AuScO2 (gold scandium oxide) in P63/mmc, (10-10) face, film 11.2 angstroms in thickness / WC (remark: doubtful: it includes the strain energy of another functional's geometry) / specific surface energy: 0.91 J/m^2
B2AsSb in R3m, (11-20) surface, 8.9 Å film / rSCAN (remark: doubtful: it includes the strain energy of another functional's geometry) / specific surface energy: 1.27 J/m^2
SnCs2BrCl5 in I4mm, (100) face, film 11.1 angstroms in thickness / r2SCAN (remark: doubtful: it includes the strain energy of another functional's geometry) / specific surface energy: 0.12 J/m^2
PtPdSi2 (platinum palladium silicide) in Pmc21, (010) face, film 6.0 angstroms in thickness / PBEsol / specific surface energy: 2.20 J/m^2
NbVN2 in P-6m2, (11-20) surface, 7.2 Å film / PBEsol / specific surface energy: 2.83 J/m^2
VPtSi (vanadium platinum silicide) in F-43m, (110) face, film 8.1 angstroms in thickness / PET-OMat-S (machine-learned potential) / specific surface energy: 1.69 J/m^2
InPbTe2 (indium lead telluride) in R-3m, (11-20) face, film 4.5 angstroms in thickness / PBE / specific surface energy: 0.15 J/m^2
CrB-type calcium monosilicide, (001) face, film 3.9 angstroms in thickness / PET-OMat-S (machine-learned potential) / specific surface energy: 0.81 J/m^2
ZnMgSSe in P3m1, (11-20) face, film 8.1 angstroms in thickness / PBE / specific surface energy: 0.40 J/m^2
PbSnSe2 (lead tin selenide) in R-3m, (11-20) face, film 4.3 angstroms in thickness / PBE / specific surface energy: 0.15 J/m^2
NbAlMo in P3m1, (11-20) surface, 4.5 Å film / PET-MAD-S 1.6 (machine-learned potential) / specific surface energy: 2.30 J/m^2
Pb3S2Se in P-3m1, (11-20) surface, 8.4 Å film / PBEsol / specific surface energy: 0.36 J/m^2
rocksalt potassium chloride, (001) face, film 15.6 angstroms in thickness / PBE (remark: doubtful: it includes the strain energy of another functional's geometry) / specific surface energy: 0.10 J/m^2; vs experiment: surface energy 0.11 J/m² (single crystal, (001) face, 298 K, in air, cleavage)
TaTiGeSi3 in C2, (100) face, film 4.3 angstroms in thickness / PBE / specific surface energy: 1.54 J/m^2
W-Pb compound WPb2 in P6222, (0001) face, film 12.6 angstroms in thickness / PBE (remark: doubtful: it includes the strain energy of another functional's geometry) / specific surface energy: 0.28 J/m^2
MnZnS2 (manganese zinc sulfide) in P3m1, (11-20) face, film 5.8 angstroms in thickness / r2SCAN (remark: not the ground state) / specific surface energy: 0.55 J/m^2
KNi2Se2 (potassium nickel selenide) in I4/mmm, (100) face, film 5.8 angstroms in thickness / PET-MAD-S 1.6 (machine-learned potential) / specific surface energy: 0.42 J/m^2
AlN (aluminum nitride) in Fm-3m, (110) face, film 4.3 angstroms in thickness / SCAN (remark: doubtful: it includes the strain energy of another functional's geometry) / specific surface energy: 3.90 J/m^2
Ti-Cu compound TiCu in P-6m2, (11-20) face, film 4.1 angstroms in thickness / PBE / specific surface energy: 1.52 J/m^2
SbPbAsO6 in P312, (11-20) face, film 10.4 angstroms in thickness / r2SCAN / specific surface energy: 0.93 J/m^2
TiTaN (titanium tantalum nitride) in Cmmm, (100) face, film 3.5 angstroms in thickness / PET-OMat-S (machine-learned potential) / specific surface energy: 2.27 J/m^2
HfZrNiP in P21/m, (010) surface, 3.6 Å film / PBE / specific surface energy: 2.06 J/m^2
GdS in Fm-3m, (110) surface, 9.8 Å film / PBEsol (remark: not the ground state) / specific surface energy: 1.25 J/m^2
iridarsenite (iridium diarsenide), (001) face, film 5.7 angstroms in thickness / PBE (remark: doubtful: it includes the strain energy of another functional's geometry) / specific surface energy: 1.14 J/m^2